{"formula": "TlNbOBr4", "sg": "C2", "case": "sheet, 1 layer", "xc": "optB88-vdW", "cleavage energy [J m⁻²]": 0.33}
{"formula": "Ba2PtGa", "sg": "R3m", "case": "neutral Pt vacancy, 28-atom cell", "xc": "rev-vdW-DF2", "electronic DOS in a window of about ±0.4 eV centered on the Fermi energy [states/eV per atom]": 0.890}
{"formula": "YTaN2", "sg": "No. 166", "xc": "DFT (PBEsol)", "V/N [Å^3/atom]": 11.9}
{"formula": "scheelite SrWO4(101) slab", "case": "thickness t = 14.8 Å", "xc": "vdW-DF-C09", "CBM depth below vacuum [eV]": 1.10}
{"formula": "LaScAl2", "sg": "Fm-3m", "case": "neutral Sc-on-Al antisite, 32-atom cell", "xc": "r2SCAN meta-GGA", "mean outward relaxation of the nearest neighbours around the defect [Å]": 0.068, "maximum displacement of a host atom from its unrelaxed position [Å]": 0.132}
{"formula": "NbTi2Mo2S10", "sg": "No. 8", "case": "neutral S vacancy (V(S)) (site 4 of 10), 30-atom host supercell, chemical potentials taken from the elemental phases", "xc": "r²SCAN+D3(BJ)", "defect formation energy [eV]": 2.38}
{"formula": "stannite Cu2CdGeSe4", "sg": "I-42m", "case": "Sr substituting for Cd, 1 in 4", "xc": "HSE06 hybrid DFT", "a-axis length [Å]": 5.916, "unit-cell edge length c [Å]": 10.94, "average nearest-neighbor distance at the 4-coordinate dopant site [Å]": 2.905, "volume change per atom [%]": 2.293}
{"formula": "InPbClI2", "sg": "No. 63", "xc": "DFT-LDA", "direction-averaged hole mass mh (harmonic mean) [m_e]": 0.612}
{"formula": "NiSnBi(11-20) slab", "sg": "No. 166", "case": "thickness t = 6.4 Å", "xc": "DFT-LDA", "electron work function [eV]": 4.57}
{"formula": "Pd3AuP8", "sg": "No. 148", "xc": "r²SCAN+D3(BJ)+SOC", "electronic DOS in a window of about ±0.4 eV centered on the Fermi energy [states/eV per atom]": 0.352}
{"formula": "ZrMnRh2", "sg": "No. 123", "case": "neutral Rh vacancy (V(Rh)), 32-atom host supercell, chemical potentials taken from the elemental phases", "xc": "MACE-MPA-0 (machine-learned potential)", "remark": "not the ground state", "defect formation energy [eV]": 2.10}
{"formula": "CoAu3Al6(11-20) slab", "sg": "No. 156", "case": "thickness t = 4.2 Å", "xc": "HSE06 hybrid DFT", "electron work function [eV]": 4.55}
{"formula": "ZrTi2Nb2N5(110) slab", "sg": "No. 107", "case": "thickness t = 8.7 Å", "xc": "HSEsol", "calculated bandgap [eV]": 0.00}
{"formula": "K2SnBr4(100) slab", "sg": "No. 12", "case": "thickness t = 18.6 Å", "xc": "r²SCAN+SOC", "remark": "doubtful: it includes the strain energy of another functional's geometry", "specific surface energy [J m⁻²]": 0.15}
{"formula": "Nb5Ir7", "sg": "No. 25", "case": "neutral Nb vacancy (V(Nb)) (site 1 of 3), periodic cell with 24 atoms", "xc": "r2SCAN meta-GGA", "mean outward relaxation of the nearest neighbours around the defect [Å]": -0.050, "maximum displacement of a host atom from its unrelaxed position [Å]": 0.332}
{"formula": "ZnPb2SnSe2S2", "sg": "No. 11", "xc": "DFT (PBEsol)", "calculated density [g cm⁻³]": 6.616, "average nearest-neighbor distance [Å]": 2.583, "a-axis length [Å]": 6.685, "length of lattice vector b [Å]": 4.103, "unit-cell edge length c [Å]": 15.37, "lattice parameter β (conventional cell) [°]": 102.3}
{"formula": "spinel Sc2MgS4", "xc": "DFT (PBEsol)", "Γ-point frequency of the computational cell's topmost phonon branch [cm^-1]": 363.6}
{"formula": "MoSiC2", "sg": "No. 160", "case": "neutral native Mo interstitial (Mo(i)), 32-atom host supercell, chemical potentials taken from the elemental phases", "xc": "DFT (PBEsol)", "remark": "doubtful: a reported test of magnetic order or of stability may not show what is said of it", "defect formation energy [eV]": 1.60}
{"formula": "pyrite-type ZnO2(110) slab", "case": "thickness t = 3.4 Å", "xc": "SevenNet-l3i5 (machine-learned potential)", "specific surface energy [J m⁻²]": 0.91}
{"formula": "NiAg8", "sg": "I4/mmm", "xc": "HSE06 hybrid DFT", "electronic DOS in a window of about ±0.4 eV centered on the Fermi energy [states/eV per atom]": 0.227}
{"formula": "Ti2IrNiCu2Al2", "sg": "No. 115", "case": "Zn dopant on a Cu site (Zn(Cu)) (site 1 of 2), site fraction 1/8", "xc": "r²SCAN+rVV10", "electronic DOS in a window of about ±0.4 eV centered on the Fermi energy [states/eV per atom]": 0.514}
{"formula": "Mn3Co", "sg": "No. 139", "xc": "MEAM (force field)", "B0 [GPa]": 155}
{"formula": "AuAlS2(10-10) slab", "sg": "No. 166", "case": "thickness t = 10.2 Å", "xc": "optB88-vdW", "valence band maximum below the vacuum level [eV]": 5.92}
{"formula": "Rb3As2", "sg": "No. 15", "case": "neutral Li interstitial (Li(i)), 30-site supercell, μ_As at the As-rich limit", "xc": "PET-MAD-S 1.6 (machine-learned potential)", "defect formation energy [eV]": -0.21}